Simulation summary

Task: estimate the detailed balance with unit sticking on optB88-vdW//rev-vdW-DF2 result for SiF3CH3 adsorbed on the Ni/Si-terminated NiSi(111) surface (remark: the same calculation in rev-vdW-DF2 missed its lab check on binding energies).
Answer: log10 of the desorption rate constant in s⁻¹ (200 °C) 11.7, log10 of the desorption rate constant in s⁻¹ (300 °C) 12.2 and log10 of the desorption rate constant in s⁻¹ (400 °C) 12.6

Q: What does DFT-r2SCAN give for an O atom (bonded to 2 In and 1 Ga; 3.30 Å from the defect) at interstitial H (charge -1; as a hydroxyl; nearest metals Ga at 2.5 Å, Zn at 2.8 Å, In at 2.9 Å, Ga at 3.0 Å and Zn at 3.3 Å) in amorphous mixed oxide of indium, gallium and zinc in the atomic proportions 1:1:2 (remark: such values missed their lab check; a learned potential made the glass; metals trap two of the electrons, and in HSE06 such forms are almost never as stable as charge +1; includes a lasting rearrangement of the glass)?
A: The quadrupole coupling C_Q of ¹⁷O is 5.47 MHz and the field-gradient asymmetry η is 0.63.

Q: What does ωB97M-V without VV10//ωB97X-D3(BJ) give for gaseous WCl3(NH2) (name: amidotrichlorotungsten)?
A: The dipole moment is 3.26 D.

Task: estimate the LAK on r2SCAN geometries result for an In atom (bonded to 6 O; 2.60 Å from the defect) at interstitial H (charge +1; as a hydroxyl; nearest metals Zn at 2.3 Å, Zn at 2.3 Å, In at 2.6 Å, Ga at 2.8 Å and In at 3.0 Å) in amorphous mixed oxide of indium, gallium and zinc in the atomic proportions 2:1:1 (remark: such values missed their lab check, which had only other elements; a learned potential made the glass).
Answer: quadrupole coupling C_Q of ¹¹⁵In -208 MHz

Q: What does r2SCAN+rVV10//rev-vdW-DF2 give for Al(CH3)I2_ads → Al(CH3)I_ads + I_ads on aluminum-terminated theta-phase CuAl2(001) (remark: the same calculation in rev-vdW-DF2 missed its lab check)?
A: The activation barrier from the adsorbed reactant is 0.24 eV and the energy of the transition state relative to the gas-phase reactant is -1.67 eV.

Task: estimate the r2SCAN with semicore states result for an O atom (bonded to 1 In and 3 Zn at 2.02 to 2.10 Å) in amorphous In-Ga-Zn oxide (In:Ga:Zn = 1:3:2) (defect-free, quenched sample 4) (remark: such values missed their lab check; a learned potential made the glass).
Answer: quadrupole coupling C_Q of ¹⁷O -1.94 MHz

Q: What does HSE06 on r2SCAN geometries give for an O atom (bonded to 1 In, 1 Ga and 1 Zn at 1.84 to 2.12 Å) in amorphous mixed oxide of indium, gallium and zinc in the atomic proportions 5:1:3 (defect-free, quenched sample 2) (remark: such values missed their lab check; a learned potential made the glass)?
A: The quadrupole coupling C_Q of ¹⁷O is 5.08 MHz.

Task: estimate the HISS result for a near-interface Si dangling bond with three C neighbours in SiO2 on the polar 4H-SiC surfaces (0.8 Å into the 4H-SiC from interface 1, the Si face, (0001), of 4H-SiC against SiO2, total charge 0, reaction: Si• + NH3 → Si-NH2 + H) (remark: one path at one site in one model; an end point may not be fully relaxed; more than one step, with one saddle converged; not checked against measurements).
Answer: reverse barrier 0.46 eV

Task: estimate the rev-vdW-DF2//PBE0-D3(BJ) result for the gas-phase reaction CH2NCCH → CH2N + CHC (remark: not checked against measurements).
Answer: reaction enthalpy at 298 K 466.5 kJ/mol

Task: estimate the r2SCAN+rVV10 result for ZrO2:Cr (Pca2₁, 18.8% cation-site substitution, 4.69% of O sites vacant for charge balance) (stress-free, one quasi-random Zr26Cr6O61 cell) (remark: the polar phase is strongly distorted; linear only in small fields).
Answer: mean static permittivity (at fixed strain) 27.8, static permittivity along the long axis a (at fixed strain) 21.8, static permittivity along b (at fixed strain) 25.2 and static permittivity along the polar axis c (at fixed strain) 36.2

Q: What does optB88-vdW//rev-vdW-DF2 give for the decomposition of surface-bound SiH4 to surface-bound SiH3 and H on Ru(0001) with 11.8 coadsorbed Si atoms per nm² (1.02 nm² cell) (remark: not checked against measurements; an adsorbed state may be short-lived; the surface itself rearranges; the layer rearranges into a lower form than its reference; the layer has a lower arrangement that the search missed)?
A: The reaction energy (each species adsorbed separately) is -1.39 eV.

Q: What does ωB97M-V//ωB97X-D3(BJ) give for Cl loss from FeCl3⁺ to give FeCl2⁺ in the gas phase (remark: not checked against measurements; a ground state's spin is unsure; spin-contaminated)?
A: The dissociation energy at 0 K is 1.33 eV.

Q: What does r2SCAN ΔSCF give for an In atom (with a share of the trapped electrons; neighbours O at 2.08, 2.15 and 2.33 Å; nearest metal Zn at 2.64 Å; 1.46 Å from the defect) at an O vacancy holding one H (charge -1; as H on metal; the missing O was bonded to 1 In, 1 Ga and 1 Zn; nearest metals In at 1.5 Å, Ga at 1.7 Å, Zn at 1.9 Å, Zn at 3.4 Å and Zn at 3.4 Å) in low-density amorphous structure of InGaZnO4 at 5.24 grams per cubic centimetre (remark: not checked against measurements; a learned potential made the glass; metals trap two of the electrons, and in HSE06 such forms are almost never as stable as charge +1; without the cell's charged background, about 0.2 eV higher per unit of positive charge)?
A: The core-level In 3d binding-energy shift (relative to its element's mean in the defect-free film) is -0.42 eV.

Task: estimate the r2SCAN-D4//ωB97X-D3(BJ) result for the gas-phase dissociative electron attachment e⁻ + ZnEt(OMe) → ZnEt⁻ + OCH3 (remark: not checked against measurements).
Answer: thermochemical threshold energy at 0 K 2.76 eV

Q: What does HISS give for Hf on C's site in C (Fd-3m) (net spin 0 μB at charge 0 and 1 μB at charge -1) (remark: such barriers missed their lab check, and real ones can be far lower)?
A: The classical capture barrier from the configuration-coordinate curves (electron capture at charge 0) is 0.03 eV.

Task: estimate the DD-RSH-CAM result for I on Ge's site in zinc-blende GeSi (F-43m).
Answer: distance from the I atom to its nearest neighbour, Si (charge -1) 2.63 Å and displacement of the I atom from the lattice site (charge -1) 0.15 Å